DFT results

Calculations on Na2CsNbO4 (I-42m) with MACE-MPA-0 (machine-learned potential) yield a bulk modulus of 35 GPa.
With MACE-MPA-0 (machine-learned potential), we obtain for Y2SbO2 (I4/mmm) a bulk modulus of 89 GPa.
Calculations on HfZr3Ge2N2 (P3m1) with MACE-MPA-0 (machine-learned potential) yield a bulk modulus of 162 GPa.
Calculations on Na3YO3 (Pm-3m) with DFT (PBEsol) yield a bulk modulus of 90 GPa.
With DFT (PBEsol), we obtain for Zr2Pt2AlSb (I-42d) a bulk modulus of 146 GPa.
With SevenNet-0 (machine-learned potential), we obtain for Ti3W2V (P4/mmm) (remark: not the ground state) a bulk modulus of 174 GPa.
With DFT (PBEsol), we obtain for MgLa2HfO6 (R3) a bulk modulus of 113 GPa.
With MACE-MPA-0 (machine-learned potential), we obtain for In3AlSb2As2 (Pmm2) a bulk modulus of 47 GPa.
With DFT (PBEsol), we obtain for ZrPtSi (Pnma) a bulk modulus of 200 GPa.
Calculations on MgInCu3Ag (R3m) with DFT (PBEsol) yield a bulk modulus of 107 GPa.
Calculations on MgLaIrGe2 (I-4m2) with DFT (PBEsol) yield a bulk modulus of 110 GPa.
With MACE-MPA-0 (machine-learned potential), we obtain for Co4HfGa3 (Im-3m) a bulk modulus of 172 GPa.
With PET-MAD-S 1.6 (machine-learned potential), we obtain for PbHfSe3 (P-1) a bulk modulus of 24 GPa.
With MACE-MPA-0 (machine-learned potential), we obtain for Ti4NbCu3 (P4/mmm) a bulk modulus of 110 GPa.
Calculations on SrNiP (P-6m2) with HISS yield a bulk modulus of 87 GPa.
Calculations on Ta5Ru (C2/m) with HSE06 hybrid DFT yield a bulk modulus of 230 GPa.
Calculations on LiAg2Cu2 (Cmcm) with PET-MAD-S 1.6 (machine-learned potential) yield a bulk modulus of 82 GPa.
With PET-OMat-S (machine-learned potential), we obtain for MoAg (Amm2) a bulk modulus of 123 GPa.
Calculations on CsKTiF6 (P312) with PET-MAD-S 1.6 (machine-learned potential) yield a bulk modulus of 18 GPa.
Calculations on Al2PAs (Pmn21) with DFT (PBEsol) yield a bulk modulus of 79 GPa.
With PET-OMAD-S (machine-learned potential), we obtain for AuAg2In (P4/mmm) a bulk modulus of 100 GPa.
With HSEsol, we obtain for Cr2Mn3Al (P4/mmm) a bulk modulus of 279 GPa.
With EAM (force field), we obtain for Au5Ni (P4/mmm) a bulk modulus of 160 GPa.
Calculations on Cs2ZnPbCl6 (Fm-3m) with PET-MAD-S 1.6 (machine-learned potential) yield a bulk modulus of 32 GPa.